amorphous Al₂O₃ bearing 7.2 OH groups per square nanometer, C atom (bonded to H and 2 N) of intact adsorbed imidazole, 0.90 nm⁻² coverage by PBEsol ΔSCF on r2SCAN+rVV10 geometries (remark: not checked against measurements; one small patch, and a learned potential made the glass; the surface is metastable, as it has a lower form) -> core-level C 1s binding-energy shift (relative to C bonded to H and 2 N in gaseous imidazole) 0.46 eV
Zn_Al substitutional defect at the (112) symmetric [11̄0]-tilt grain boundary in θ-CuAl₂, Al-site substitution at the loosest site, GB area per solute 0.83 nm² by r²SCAN (remark: not checked against measurements) -> segregation energy relative to a substitutional site in bulk CuAl₂ (negative = favorable segregation) -0.19 eV
isolated system of one neutral tin atom and one neutral lead atom, lowest-lying state found, taken as positive with the positive pole at Pb by scalar-relativistic r2SCAN -> dipole at 0.4 Å internuclear separation -2.10 D, dipole at 0.45 Å internuclear separation 0.52 D, dipole at 0.5 Å internuclear separation 3.01 D, dipole at 0.6 Å internuclear separation 0.44 D, dipole at 0.7 Å internuclear separation -0.13 D, dipole at 0.8 Å internuclear separation 0.71 D
Si(100)-2×1 with the dangling bond of every dimer atom saturated by one H, etch step (*Si)2(*SiH)SiF + HF(g) → (*Si)(*SiH)SiF2 + *SiH (HF breaking the Si-Si back bond; biaxially strained by +2%), computational cell spanning 1.23 nm² in the surface plane by r2SCAN+rVV10 -> outward dipole moment of the cell at the TS relative to the unreacted surface -0.04 e Å, Hirshfeld (stockholder) charge of the reacting fluorine atom in the activated complex -0.11 e, Hirshfeld (stockholder) charge of the reacting hydrogen atom in the activated complex 0.07 e, dipole change Δμ per cell along the outward surface normal (adsorbed-product state minus starting surface) -0.09 e Å
bulk solid phase of CoCl₂ (R-3m), etch reaction CoCl2(s) + HI(g) → CoClI(g) + HCl(g) by HSE06-D3(BJ)//r2SCAN+rVV10 (remark: only r2SCAN+rVV10 has a lab check's verdict) -> overall reaction energy, normalised to the number of atoms removed 2.15 eV
bare tungsten(110), reaction MeSO3H → CH3O3S* + H* (by C-H scission; MeSO3H = methanesulfonic acid), cell footprint 1.13 nm² by r2SCAN+rVV10 (remark: not checked against measurements) -> energy of the adsorbed products relative to the separated reactants, with surface annealing -2.25 eV
an isolated pair of neutral Ne and Ba atoms, lowest electronic state found, head-on collision, by centre-of-mass energy by scalar-relativistic Hartree-Fock (remark: not checked against measurements; the basis may hold a barely bound electron too tightly) -> minimum internuclear distance at a collision energy of 3000 eV 0.3405 Å
isolated system of one neutral carbon atom and one neutral cadmium atom, zero of energy at infinitely separated atoms, lowest electronic state obtained by scalar-relativistic ωB97M-V (remark: not checked against measurements) -> energy relative to the separated atoms at R = 0.45 Å 822.5 eV, energy relative to the separated atoms at R = 0.5 Å 616.9 eV, energy relative to the separated atoms at R = 0.6 Å 346.9 eV, energy relative to the separated atoms at R = 0.7 Å 197.6 eV, energy relative to the separated atoms at R = 0.8 Å 116.6 eV, energy relative to the separated atoms at R = 0.9 Å 71.47 eV
hydroxylated m-HfO₂(1̄11) surface (OH coverage: 2.3 nm⁻² terminal, 2.3 nm⁻² bridging), band of the O-H stretch of OH bonded to two Hf (one mode per cell) at the reacting site after the step O-H* + SiMe3(NMe2) → O-SiMe3* + HNMe2, cell covering 1.3 square nanometres by GGA-PBEsol (remark: not checked against measurements; the product may have lower forms; rough, from few k-points) -> sum of the two in-plane components of the infrared intensity per cell 21 km/mol
a-InGaZnO₄ at a low density of 5.53 g/cm³, Ga atom (bonded to 4 O and 1 H; to 4 O without the defect; 1.97 Å from the defect) at interstitial H (charge -1; as H on metal; nearest metals Ga at 1.7 Å, Ga at 2.0 Å, Zn at 2.9 Å, Ga at 2.9 Å and Ga at 3.4 Å) by r²SCAN (remark: not checked against measurements; a learned potential made the glass; usually not the lowest form at this charge; includes a lasting rearrangement of the glass; without the cell's charged background, about 0.2 eV higher per unit of positive charge; with the core hole its sign may differ) -> initial-state Ga 1s core-level shift (CLS) from the mean Ga binding energy in the defect-free film -0.10 eV, ΔEB(Ga 1s, initial state) with respect to the same site in the defect-free cell -0.08 eV
a-Si₃N₄ with 4.3 NH₂/nm² and 4.3 NH/nm², Cl atom (bonded to Cl; accepting an H bond from N) of intact adsorbed Cl2, 0.86 nm⁻² coverage by PBEsol ΔSCF on r2SCAN+rVV10 geometries (remark: its lab check passed, but had no case like this; one small patch, and a learned potential made the glass; the surface is metastable, as it has a lower form; less sure, as electrons probably drifted into a level that the hole pulls down) -> Cl 2p3/2 binding energy (referenced to the vacuum level of the adsorbate-free surface, calibrated to one measured line) 202.16 eV
gaseous tetrakis(dimethylamino)silane (Si(NMe2)4), N atom (bonded to 2 C and Si; one of 4 alike), molecule in isolation by PBEsol ΔSCF on r2SCAN+rVV10 geometries -> N 1s binding energy (referenced to the vacuum level, calibrated to one measured line) 403.72 eV, N 1s binding energy shift relative to N bonded to 3 H in gas-phase NH₃ -1.80 eV
C5Me5H adsorbed on α-cristobalite SiO2(101) with 4.9 single silanols per nm², coverage 0.61 per nm², intact by HSE06-D3//r2SCAN+rVV10 (remark: the same calculation in r2SCAN+rVV10 missed its lab check) -> adsorption energy, negative when adsorption is favourable -0.92 eV
clean (100)-oriented TiN surface, Cl atom (bonded to Hf, and to Ti of the surface; one of 4 alike) of intact adsorbed HfCl4, 0.86 nm⁻² coverage by RPBE ΔSCF on r2SCAN+rVV10 geometries (remark: its lab check passed, but had no case like this) -> binding energy Eb of the chlorine 2p3/2 level with respect to the Fermi energy after calibration to one experimental line 199.61 eV
C–N bond scission of adsorbed CN to C* and N* on Ni(111) by optB88-vdW//rev-vdW-DF2 (remark: not checked against measurements) -> ΔEr (each adsorbed species calculated separately) 0.45 eV
dissociation of adsorbed SiHN(CH₃)₂ into adsorbed N(CH₃)₂ and SiH on the Si-terminated Mo₃Si(110) surface by optB88-vdW//rev-vdW-DF2 (remark: the same calculation in rev-vdW-DF2 missed its lab check) -> forward activation barrier from the adsorbed reactant 0.66 eV
bare (101̄0) surface of wurtzite ZnO, reaction ZnCl2* + CO(g) → ZnCl2(CO)* at a top Zn atom (originally bonded to 3 O), simulation cell with a 1.34 nm² cross-section parallel to the surface by RPBE//r2SCAN+rVV10 (remark: not checked against measurements; a state may be metastable) -> energy of reaction for ligand uptake -0.16 eV
gas-phase dissociative ionization e⁻ + Mo(iPrCp) → Mo⁺ + iPrCp + 2 e⁻ by PBE0-D3(BJ)//ωB97X-D3(BJ) (remark: not checked against measurements) -> thermochemical reaction threshold ΔE(0 K) 9.33 eV
aqueous conversion of [Ni(C6H15NO3)(H2O)2]²⁺ (octahedral, triplet, ligand bound by 3 alcohol OH and 1 amine N, protonated at coordinated alcohol O ×3) to [Ni(C6H15NO3)(H2O)3]²⁺ (octahedral, triplet, ligand bound by 2 alcohol OH and 1 amine N, protonated at alcohol O and coordinated alcohol O ×2), balanced by liquid water; ligand, in any protonation state: triethanolamine by LC-ωPBE-D3(BJ)/SMD//B3LYP-D4 with no outer waters (remark: not checked against measurements) -> ΔG°(25 °C) 13.7 kJ mol⁻¹
gaseous Ga(allyl)⁻, doublet, rearranged, anion of: (allyl)gallium by ωB97X-D3(BJ) (remark: more diffuse functions might bind the anion more; the ion is at best metastable) -> zero-point vibrational energy (ZPVE) 1.849 eV
gas-phase dissociative ionization e⁻ + InMe2(CF3) → InMe2 + CF3⁺ + 2 e⁻ by CCSD(T)//ωB97X-D3(BJ) (remark: not checked against measurements) -> thermochemical reaction threshold ΔE(0 K) 11.89 eV
transition state in the aqueous cleavage of the Si-Si bond of Si(SiH3)F2-SiH3 (a cluster model of silicon) by HF, 1 further explicit water, etchant at 1 mol/L, direct path with no adduct; at this point: Si-F forms, Si-Si breaks and 2 H transfers by B3LYP-D4/C-PCM -> length of the Si–Si bond to the leaving group 2.799 Å, magnitude of the imaginary vibrational frequency 141 1/cm, forming Si–F bond distance 1.636 Å, angle between the forming bond and the leaving-group bond 90 °
(110) face of bare molybdenum, ordered monolayer of the sulfonic acid C8H18O3S (R-SO3H → RSO3* + ½ H2, R = octyl), coverage 4.77 molecules nm⁻², 1 per surface cell by r2SCAN+rVV10 on rev-vdW-DF2 geometries (remark: this kind of calculation missed its lab check; such changes were mostly too negative) -> work function shift ΔΦ on coating -3.19 eV
SiO₂/Si(110) interface, Si atom (bonded to 1 O at 1.67 Å and 3 Si at 2.32 to 2.35 Å; 4.1 Å from the defect's centre; 1.0 Å into the Si from the interface) at a Si vacancy (charge 0; 1.0 Å into the Si from the interface) in a stack by PBEsol ΔSCF on HSE06 geometries (remark: atoms' shifts narrowly missed their lab check; one small model of the interface; atoms move off their sites; the frozen core made Si's shifts 12% too large in test molecules) -> final-state contribution to the Si 2p core-level shift relative to the same atom without the defect -0.01 eV